First-principles data

K2ZrTaO6 [Fm-3m, cubic], point defect Nb_Zr, 1 out of 4
functional: PBEsol
density of states within about 0.4 eV of the Fermi level: 0.413 states/eV per atom

B2 PtAl [Pm-3m, cubic]
functional: PBEsol
density of states within about 0.4 eV of the Fermi level: 0.338 states/eV per atom

Ge2Se3 [R-3m, rhombohedral], point defect Sb_Se (6-fold site), 1 out of 21
functional: LDA
density of states within about 0.4 eV of the Fermi level: 0.423 states/eV per atom

Pb3CdSn2Te6 [Pm, monoclinic], neutral point defect v_Sn (site 2 of 2), supercell size: 24 atoms
functional: r2SCAN
density of states within about 0.4 eV of the Fermi level: 0.213 states/eV per atom

SrMgAlSn2 [I-4m2, tetragonal], neutral point defect Sn_i, supercell size: 45 atoms
functional: r²SCAN+D3(BJ)+SOC
density of states within about 0.4 eV of the Fermi level: 0.321 states/eV per atom

La2Pd2In [P4/mbm], Ag substituting for Pd, 1 in 12
functional: r²SCAN+SOC
density of states within about 0.4 eV of the Fermi level: 0.634 states/eV per atom

Ti3WAl2C2 [P3m1, trigonal], point defect Ag_Ti (site 2 of 3), 1 out of 12
functional: optB86b-vdW
density of states within about 0.4 eV of the Fermi level: 0.471 states/eV per atom

Sr3HfNb2O9 [P4/mmm, tetragonal], neutral point defect v_Nb, supercell size: 30 atoms
functional: r2SCAN
density of states within about 0.4 eV of the Fermi level: 0.424 states/eV per atom

YPd2Al3 [P6/mmm, hexagonal], point defect Ni_Al, 1 out of 18
functional: PBEsol
density of states within about 0.4 eV of the Fermi level: 0.464 states/eV per atom

SrAu8Ag3 [Cm]
functional: EV93
density of states within about 0.4 eV of the Fermi level: 0.278 states/eV per atom

ordered Mo0.5W0.5ReS2Te2 [Cm, monoclinic]
functional: SOGGA11
density of states within about 0.4 eV of the Fermi level: 0.214 states/eV per atom

Ag2Cu4Al [R3m, rhombohedral]
functional: LDA
density of states within about 0.4 eV of the Fermi level: 0.297 states/eV per atom

B11 TiAu, point defect Zr_Au, 6.25% Zr-doped
functional: r2SCAN
density of states within about 0.4 eV of the Fermi level: 0.672 states/eV per atom

Mg3CrPt12 [P4/mmm, tetragonal], point defect Pd_Pt (site 3 of 5), 1 out of 24
functional: PBEsol
density of states within about 0.4 eV of the Fermi level: 0.826 states/eV per atom
spin polarisation near the Fermi level: 15.77 %
net spin moment of the cell: 3.644 μB
largest spin moment on one atom: 2.202 μB

Zr3IrGa5 [P31m, trigonal]
functional: rev-vdW-DF2
density of states within about 0.4 eV of the Fermi level: 0.428 states/eV per atom

Mg2Pd9In [P4/mmm, tetragonal]
functional: r2SCAN
density of states within about 0.4 eV of the Fermi level: 0.790 states/eV per atom